Simulation summary

With r2SCAN on r2SCAN+rVV10 geometries, we obtain for a surface W atom (bonded to H and 10 W, and to P of the adsorbate; level with the adsorbate-free surface's top heavy atom; one of 2 alike) beside reacted PH3 (split into HP (on W) and 2 × H (on W)) on clean W(110) surface (coverage 0.88 per nm²) (remark: other products may be lower) a Bader charge of W (ground state) of 0.29 e, a Bader charge of W (with the core hole, counting its charge) of -0.31 e and a range of the initial-state W 4f7/2 shifts over the like atoms (highest less lowest) of 0.22 eV.
With B2GP-PLYP-D3(BJ)//ωB97X-D3(BJ), we obtain for the gas-phase ion-pair formation e⁻ + Mg(NH2)(OiPr) → Mg(NH2)⁻ + OiPr⁺ (rearranged) + e⁻ (remark: not checked against measurements) a thermochemical threshold energy at 0 K of 8.82 eV.
With r²SCAN, we obtain for antimony-doped P6₃mc ZnO with 1.39% substitution on the zinc sublattice (5.9×10²⁰ dopant atoms/cm³) (periodic array of neutral dopants, at the undoped r2SCAN lattice, site symmetry 3m) (remark: not checked against measurements; another form is close in energy, and other methods may prefer it) a mean nearest-neighbor distance of Sb of 2.127 Å, a shortest nearest-neighbor distance of Sb of 2.091 Å, a longest nearest-neighbor distance of Sb of 2.233 Å, a displacement of Sb from the lattice site of 0.10 Å, a mean nearest-neighbor distance of the replaced atom in the undoped host of 1.973 Å and a mean linear lattice strain if the cell were freed of 0.266 %.
With transition-state theory on rev-vdW-DF2//r2SCAN+rVV10, we obtain for RuO4 adsorbed on a full inhibitor layer of trichloro(propyl)silane (bound by Si(nPr)Cl3 → SiC3H7Cl* + 2 Cl*; 1.3 per nm²) on clean Ru(0001) surface (1.57 nm² cell) (remark: not checked against measurements; with estimated vibrations) a Arrhenius activation energy of molecular desorption (250 °C) of 4.08 eV, a log10 of the rate constant of molecular desorption in s⁻¹ (150 °C) of -30.9, a log10 of the rate constant of molecular desorption in s⁻¹ (250 °C) of -21.5 and a log10 of the rate constant of molecular desorption in s⁻¹ (350 °C) of -15.3.
With r2SCAN+rVV10, we obtain for monatomic F adsorbed on the OH- and H-covered (10-10) face of AlN (one OH on every outermost Al, one H on every outermost N) (coverage 1.08 per nm²) (remark: not checked against measurements; the surface is metastable, as it has a lower form; a bond of the surface opens) an adsorption energy (negative if bound) of -2.20 eV and an adsorption energy (against half a free F2 molecule) of -1.33 eV.
Calculations on an In dangling bond (backed by two As and one O) with added H near the interface of HfO2 on In-terminated InAs(001) (0.2 Å into the InAs from interface 1, the upper cation-terminated (001) face of InAs against HfO2) with HSE06 (remark: one site in one model; shallow levels aren't counted; a lower structure may be missing) yield a stable charge across the gap of InAs of 0.00 e.
With r²SCAN, we obtain for the coherent twin interface on the (111) plane in indium(III) phosphide (InP) [F-43m] (a rotation twin, under 3% compressive strain along the plane's normal, counting the work against that constant stress) an expansion normal to the fault of 0.012 Å and a step in an electron's potential energy across the fault (going towards the cation face) of 0.018 eV.
Calculations on a C atom (bonded to 3 H and Si; one of 3 alike) of intact adsorbed SiMe3Cl on bare RuAl (110) substrate (coverage 1.00 per nm²) with r2SCAN ΔSCF on r2SCAN+rVV10 geometries (remark: not checked against measurements; at best metastable, as a reacted form is lower; the hole is probably overscreened in this small cell; a charge-transfer final state, so the main line may lie higher) yield a core-level C 1s binding-energy shift (relative to C bonded to 3 H and Si in gaseous SiMe3Cl, after adding the adsorbate-free surface's work function) of 0.02 eV and a final-state (screening) part of the C 1s shift (relative to C bonded to 3 H and Si in gaseous SiMe3Cl, after adding the adsorbate-free surface's work function) of -1.11 eV.
With ωB97X-D3(BJ), we obtain for gaseous H2SO4⁺ (doublet, cation of: sulfuric acid) a zero-point energy of 1.004 eV, a lowest harmonic wavenumber of 187 cm-1 and a highest harmonic wavenumber of 3672 cm-1.
With transition-state theory on rev-vdW-DF2//r2SCAN+rVV10, we obtain for the reaction O-H* + Hf(NMe2)4 → O-Hf(NMe2)3* + HNMe2 (Hf(NMe2)4 = tetrakis(dimethylamido)hafnium) at a full inhibitor layer of acetylacetone (enol) (bound by Hacac + OH* → C5H7O2* + H2O; 2.0 per nm²), less one molecule per cell, on a-TiO2 with a surface OH coverage of 4.1 per nm² (1.46 nm² cell, gas at 10 Pa) (remark: not checked against measurements; one patch of a glass that a learned potential made; with estimated vibrations) a log10 of the net rate per site in s⁻¹, ignoring competing reactions (150 °C) of 2.8, a log10 of the net rate per site in s⁻¹, ignoring competing reactions (250 °C) of 0.9 and a log10 of the net rate per site in s⁻¹, ignoring competing reactions (350 °C) of -0.3.
Calculations on a near-interface Ga dangling bond with three N back-bonds at SiO2 on both polar faces of GaN (0.7 Å into the GaN from interface 1, the Ga face, (0001), of GaN against SiO2, total charge +1, reaction: Ga-H + H on an anion → bare Ga + H2) with HISS + transition-state theory with a kT/h prefactor (remark: one path at one site in one model; not checked against measurements) yield a log10 of the zero-point-corrected forward rate per second (at 125 °C) of 7.8, a log10 of the zero-point-corrected forward rate per second (at 400 °C) of 10.1, a log10 of the zero-point-corrected reverse rate per second (at 125 °C) of 10.5 and a log10 of the zero-point-corrected reverse rate per second (at 400 °C) of 11.7.
Calculations on Pt_C in cubic diamond (carbon) (with the pure elements as reservoirs) with HSE06 (remark: a hybrid suits this metal reservoir poorly; not checked against measurements) yield a formation energy with Fermi level in mid gap of 12.82 eV, a most stable charge with Fermi level in mid gap of 0.00 e, a formation energy with Fermi level at valence band top (charge +2) of 9.17 eV, a formation energy with Fermi level at valence band top (charge +1) of 10.39 eV, a formation energy with Fermi level at valence band top (charge 0) of 12.82 eV and a formation energy with Fermi level at valence band top (charge -2) of 21.84 eV.